{"compound": "O vacancy near the interface between amorphous Al2O3 and monolayer MoS2, Al2O3 on top", "system": "2.8 Å deep in the a-Al2O3 layer measured from interface 2, bonded to 3 Al", "method": "HSE06+D3(BJ)", "remark": "one site in one model; one charge is only metastable; a nearby site is lower; a lower state of another sort isn't counted; includes a wider rearrangement of the stack; a lower structure may be missing; this method missed its lab check; includes rebonding", "vertical level above valence band of monolayer MoS2 (charge +1 to +2) [eV]": 0.59, "relaxation energy after the vertical transition (charge +1 to +2) [eV]": 1.84, "mass-weighted displacement ΔQ between the charge states (+2/+1) [amu^½ Å]": 17.0}